Calculated properties

gas-phase reaction BCl2(OiPr) → BCl2 + OiPr by PBE0-D3(BJ) (remark: not checked against measurements) => bond-breaking enthalpy at 298 K 552.1 kJ/mol, ΔS_rxn at 298 K and 1 bar 183 J/(mol K)
clean Mo(110) surface, surface Mo atom (bonded to 10 Mo, and to O of the adsorbate; level with the adsorbate-free surface's top heavy atom; one of 3 alike) beside intact adsorbed CF3COOH, adsorbed at an areal density of 0.89/nm² by PBEsol ΔSCF on r2SCAN+rVV10 geometries (remark: its lab check passed, but had no case like this) => Fermi-referenced Mo 3d5/2 XPS binding energy calibrated to a single measured peak 227.83 eV, EB(Mo 3d5/2) − EB(substrate Mo 3d5/2) -0.06 eV
beta-Si3N4 (P63/m), B on Si's site next to O on N's site, charge 0, Cs symmetry, local vibrational mode: the only one, mainly a stretch of N-B by PBEsol at r2SCAN's lattice (remark: may lie within the host's longitudinal optical band) => ω_harm 1161 cm-1
B4 ZnO, pair made of interstitial H and the O vacancy (H_i–V_O), charge +1, C3v symmetry, local vibrational mode: the 2nd highest of 2 by r²SCAN (remark: the H fills the vacancy) => ω_harm 707 cm-1, harmonic wavenumber for a supercell of 72 lattice sites with single-k-point sampling 712 cm-1
orthorhombic CuS (Cmcm), structure optimized with r2SCAN, axes chosen so that c > b > a by LAK => average carrier speed at the Fermi level 5.08 ×10⁵ m/s
merenskyite (PdTe2), relaxed using the r2SCAN functional by r2SCAN + spin-orbit coupling + Boltzmann transport with a constant relaxation time (remark: the same calculation in r2SCAN missed its lab check on Hall coefficients for a constant mean free path; without dispersion, so weakly bound layers or chains may lie too far apart) => ordinary Hall coefficient for B ∥ a and ωcτ ≪ 1 at 295 K (RH < 0 for electrons) -3.39 ×10⁻¹⁰ m³/C, ordinary weak-field Hall coefficient at 295 K with the field along the c axis (negative for electron-like carriers) -3.16 ×10⁻¹⁰ m³/C, direction-averaged ordinary low-field Hall coefficient RH at 295 K (negative for electrons) -3.31 ×10⁻¹⁰ m³/C
amorphous mixed oxide of indium, gallium and zinc in the atomic proportions 2:1:2, O atom (bonded to 1 In, 1 Ga and 1 Zn; 2.84 Å from the defect) at interstitial H (charge -1; as H on metal; nearest metals Zn at 1.7 Å, Zn at 1.7 Å, In at 2.7 Å, In at 3.2 Å and Zn at 3.4 Å) by LAK on r2SCAN geometries (remark: such values missed their lab check; a learned potential made the glass; usually not the lowest form at this charge) => ¹⁷O QCC (C_Q) 5.09 MHz
cubic CoSi (P2_13), suspended (100)-oriented film, 0.44 nm in thickness,, 8-atomic-layer slab, both surfaces Co/Si-terminated and cut 1.32 Å above the next Co/Si layer, T = 300 K, transport along the lower-conductance in-plane <100> direction, projected onto atomic spheres by r²SCAN (remark: magnetic here, unlike the bulk, perhaps spuriously; functionals differ widely on its moments) => proportion of the total ballistic conductance G_bal in atomic plane 1 from the top (a plane of silicon) 4.1 %, proportion of the total ballistic conductance G_bal in atomic plane 2 from the top (a plane of cobalt) 22.6 %, proportion of the total ballistic conductance G_bal in atomic plane 3 from the top (a plane of cobalt) 23.6 %, proportion of the total ballistic conductance G_bal in atomic plane 4 from the top (a plane of silicon) 2.3 %, proportion of the total ballistic conductance G_bal in atomic plane 5 from the top (a plane of silicon) 2.9 %, proportion of the total ballistic conductance G_bal in atomic plane 6 from the top (a plane of cobalt) 23.8 %
cubic GaAs (F-43m), As vacancy at the As-core 30° Shockley partial, Burgers vector 1/6⟨112⟩, line along ⟨110⟩, glide plane (111), core structure: glide set, with its core atoms paired along the line, one defect per 16.0 Å of line by r²SCAN (remark: this method missed its lab check in Si; includes the potential of a charged line, which depends on the cell) => defect–dislocation binding energy at midgap EF, q = -1 at the core and q = +1 in the bulk, positive for attraction 1.83 eV, defect–dislocation binding energy for q = +1, positive for attraction 1.15 eV, defect–dislocation binding energy for q = -1, positive for attraction 2.01 eV
monoclinic HfZrO4 (Pc), substitutional Cu impurity at the Hf site (CuHf), polar orthorhombic phase, Hf and Zr in alternate (001) planes, charge -2, spin 1/2, about C1 symmetry, nucleus: O with 2 Zr at 1.95 to 2.05 Å and 1 Cu at 2.21 Å, 2.21 Å from the atom with the most spin by r2SCAN on HSE06 geometries (remark: in a test radical the isotropic part was over 25% off the all-electron value) => a_iso(¹⁷O) 2.88 MHz, anisotropic ¹⁷O hyperfine coupling constant b (A∥ = a + 2b) -0.58 MHz
surface reaction CH3N_ads → CH2N_ads + H_ads on TiN(100), N/Ti termination by optB88-vdW//rev-vdW-DF2 (remark: the same calculation in rev-vdW-DF2 missed its lab check) => reaction barrier measured from the adsorbed reactant 1.00 eV
As-doped 3C-SiC (F-43m, 7.6×10²⁰ cm⁻³, 1.56% of Si sites substituted), neutral dopants arranged periodically, fixed undoped r2SCAN cell, without spin-orbit interaction by TASK on r2SCAN geometries (remark: the same calculation in HSE06 missed its lab check) => Fermi energy measured from the top of the valence band 2.410 eV, electron Drude effective mass 0.323 mₑ, ħω_p 1.80 eV
clean Cu(111) surface, recoil ejection of Cu from the surface, single trajectory, 5.187 eV recoil of the topmost Cu atom along the outward surface normal, 9 Cu–Cu bonds to the substrate, cell area 0.66 nm², T = 0 K by r2SCAN molecular dynamics (remark: may be off, as the trajectory didn't conserve energy well) => atomic-sphere-projected spin magnetic moment of the copper at 14.41 fs into the trajectory 0.00 μ_B, atomic-sphere-projected spin magnetic moment of the copper at 26.34 fs into the trajectory 0.00 μ_B, atomic-sphere-projected spin magnetic moment of the copper at 41.77 fs into the trajectory 0.00 μ_B, atomic-sphere-projected spin magnetic moment of the copper at 59.2 fs into the trajectory 0.00 μ_B, atomic-sphere-projected spin magnetic moment of the copper at 76.1 fs into the trajectory 0.00 μ_B, atomic-sphere-projected spin magnetic moment of the copper at 100.71 fs into the trajectory 0.00 μ_B
aqueous cleavage of the Si-O bond of Si(OH)3-OSO2OH (a cluster model of SiO2 in sulfuric acid) by acid hydrolysis with H3O⁺, plus 3 explicit H2O, etchant conc. 1 M, proceeding associatively by r2SCAN-D4/SMD//B3LYP-D4 (remark: this method missed its lab check; the change with temperature is unreliable; probably too high, as the hydronium must stay beside the bond) => lg(k/s⁻¹) per bond from Eyring theory at 80 °C and c(etchant) = 1 mol/L 7.2, lg(k/s⁻¹) per bond from Eyring theory at 160 °C and c(etchant) = 1 mol/L 6.2
TiO2 in its rutile form, (111) film strained 25% of the way to the lattice of SnO2, space group C2, the ideal rutile cell's axes a ≤ b by GGA-PBEsol (remark: not checked against measurements; its symmetry isn't settled; undoped rutile TiO2 comes out much too soft) => mean Ti polar displacement ⟨ua⟩ 0.000 angstrom, site-averaged Ti polar displacement δb 0.000 angstrom, mean polar off-centring of titanium along the c axis 0.000 angstrom, ionic polarization P_ion (nominal charges) 0.1 μC/cm²
wurtzite AlN co-doped with Li (4.17% of cation sites) and Ti (8.33% of cation sites), unstressed, disorder represented by a single Al42Ti4Li2N48 quasirandom cell by r2SCAN+rVV10 => effective coordination number of nitrogen 3.9, mean bond length of nitrogen atoms 1.896 angstrom
hexagonal wurtzite GaN, (0001) film, +1% epitaxial strain by G0W0@r2SCAN on r2SCAN+rVV10 geometries (remark: the same calculation in HSE06 missed its lab check) => calculated band gap 3.46 eV
gaseous tBuI, name: tert-butyl iodide by CCSD(T)//ωB97X-D3(BJ) (remark: not checked against measurements) => adiabatic electron affinity EA_ad (anion fragments into a weakly bound complex) 0.84 eV, E(neutral) − E(anion) at the optimised anion geometry (weakly bound fragments) 3.15 eV
hydrogenated amorphous silicon carbonitride (SiCN:H) with 39% H (modelled as Si36N22C28H54), reaction Si-H + H2S → Si-SH + H2 of one molecule with one Si-H bond, at one 1.49 Å bond picked for a low transition state, with the attacked Si bonded to 1 H, 2 N and 1 C, and the leaving H to 1 Si by PBE0-D3(BJ) on r2SCAN+rVV10 geometries (remark: not checked against measurements; the glass is a bond-switching model) => energy of the pre-reaction complex relative to the gas-phase molecule and the bare glass -0.54 eV
splitting of Al(OH)2(H2O)-OAl(OH)2(H2O) (Al2O3 model cluster) at the Al–O bond by H2O2 (its O–O bond remaining unbroken) under aqueous conditions, 3 added explicit waters, c(etchant) = 1 mol/L, via initial addition of the new group to the metal by PBE0-D3(BJ)/SMD//B3LYP-D4 (remark: this method missed its lab check; includes the metal's uptake of water; the metal may hold too few waters; forms with a further bridge, which can be much lower, were left out) => product-complex free energy at 25 °C, referenced to the free reactants 2.4 kJ/mol
reaction in water in which HO2⁻ retains its O–O bond while cleaving the Ti–O bond of a Ti(OH)3-OTi(OH)3 cluster used to model TiO2, 3 added explicit waters, c(etchant) = 1 mol/L, via initial addition of the new group to the metal by LC-ωPBE-D3(BJ)/SMD//B3LYP-D4 (remark: this method missed its lab check; includes the metal's uptake of water; the metal may hold too few waters; forms with a further bridge, which can be much lower, were left out) => reactant-complex free energy at 25 °C, referenced to the free reactants -42.2 kJ/mol, Gibbs free energy of the first transition state (Ti-O bond formation) relative to the separated reactants at 25 °C -22.5 kJ/mol, ΔG of the first intermediate (bond unbroken, new non-aqua ligand on the metal) vs. separated reactants at 25 °C -27.0 kJ/mol, ΔG of TS2 vs. separated reactants (H transfer, 25 °C) -20.5 kJ/mol, ΔG(IM2) relative to isolated reactants (bond unbroken, new metal-bound group other than H₂O, T = 25 °C) -45.2 kJ/mol, ΔG(separated reactants → TS3, 25 °C) for Ti–O formation coupled with 2 H transfers -45.4 kJ/mol
[Ni(H2PO2)(H2O)5]+ (solvent: water), octahedral, triplet, ligand bound by 1 O; ligand, in any protonation state: hypophosphite by ωB97M-V/SMD//B3LYP-D4 with no outer waters => partial charge on Ni from IAO population analysis 1.40 e, H2PO2 ligand group charge from intrinsic atomic orbital analysis -0.78 e, mean IAO partial charge on the H₂O ligands 0.07 e, IAO charge on the most positive H 0.434 e, spin population on Ni 1.78
the gas-phase reaction Ir(EtCp)(chd) → Ir(CH3)(chd) + cyclo[C(CH2)CHCHCHCH], chd: 1,3-cyclohexadiene by transition-state theory on CCSD(T)//PBE0-D3(BJ) with Lindemann falloff (remark: the same calculation in ωB97M-V missed its lab check on main-group rates; the saddle lies below the separated products) => common logarithm of the gas-phase rate coefficient in s⁻¹ at 300 °C, N2 pressure 100 Pa -16.0
gas-phase electron-impact dissociative ionization e + SeBr3 → SeBr2⁺ + Br + 2e by ωB97M-V//ωB97X-D3(BJ) (remark: not checked against measurements) => 0 K thermochemical threshold energy 9.50 eV
amorphous GaZnO_x (Ga/Zn = 1/5), O atom (neighbours Ga at 1.87 Å (which has 3 O), Zn at 2.00 Å (4 O), Zn at 2.04 Å (4 O), Zn at 2.36 Å (4 O); 2.7 Å from the defect) at an O vacancy holding one H (charge 0; as H on metal; the missing O was bonded to 1 Ga and 2 Zn; nearest metals Zn at 1.8 Å, Zn at 2.1 Å, Zn at 2.7 Å, Zn at 2.8 Å and Ga at 2.8 Å) by HSE06 on r2SCAN geometries (remark: a learned potential made the glass; the structure isn't a minimum in HSE06; this form is never the stable one in HSE06) => s-like net spin within the atom's PAW radius 0.010 electrons, p-electron spin moment of the atom within its PAW sphere 0.113 electrons
Co(cyclo-CCHCHCHCH)(CO)2* → Co(CO)2* + cyclo-CCHCHCHCH* on Co(0001) by rev-vdW-DF2 (remark: this method missed its lab check) => reaction barrier measured from the adsorbed reactant 0.81 eV
the gas-phase dissociation Se(OEt) → Se + OEt by CCSD(T)//ωB97X-D3(BJ) (remark: not checked against measurements; a structure keeps a stray imaginary mode) => bond strength (BDE, 0 K) 2.38 eV
cyclo[CH2CH2CH2CHCH]* on Ir(211) by r2SCAN+rVV10//rev-vdW-DF2 (remark: the same calculation in rev-vdW-DF2 missed its lab check) => Ead (negative = bound) -2.58 eV, formation energy with CH4(g) and H2(g) as reference states 2.84 eV
zinc-blende ZnS (F-43m), S vacancy (VS), energetically preferred configuration in each charge state by r²SCAN (remark: not checked against measurements) => triply degenerate eigenvalue of the elastic dipole tensor (q = +2, EF = Ev, > 0 for dilatation of the crystal) 10.5 eV
amorphous SiO2 with 4.1×10¹⁴ OH/cm², Mo(CO)6 adsorbed on a full inhibitor layer of trimethoxy(phenyl)silane (bound by SiPh(OMe)3 + H* → SiC8H11O2* + CH4O; 2.1 per nm²), less one molecule per cell,, 1.45 nm² periodic slab model by transition-state theory on HSE06-D3(BJ)//r2SCAN+rVV10 (remark: not checked against measurements; one patch of a glass that a learned potential made; the reference layer relaxed to a lower form; the slab has a lower form; with estimated vibrations) => molecular desorption activation energy from the local Arrhenius slope at 250 °C 0.78 eV, log10 of the rate constant for non-dissociative desorption in s⁻¹ at 150 °C 7.2, log10 of the rate constant for non-dissociative desorption in s⁻¹ at 250 °C 8.9, log10 of the rate constant for non-dissociative desorption in s⁻¹ at 350 °C 10.1
an extra Ru atom in amorphous GeSe2, charge 0, mean over cells' lowest sites by r²SCAN (remark: not checked against measurements; a learned potential made the glass; the guest binds to a flaw of the glass in some cells) => solution energy referenced to bulk Ru -0.34 eV, solution energy relative to a free Ru atom -6.62 eV
polar o-phase of HfO2 (Pca2₁), (111) film, ε_biax = +2%, homogeneous ferroelectric switching with a tetragonal intermediate structure by GGA-PBEsol (remark: the same calculation in r2SCAN+rVV10 missed its lab check; the tetragonal structure is no minimum here, so the path may pass by others; real films switch at far lower fields) => forward intrinsic coercive field (maximum-slope estimate from the switching path) 14.4 MV/cm, intrinsic coercive field for backward switching, from the steepest slope of the energy path 14.4 MV/cm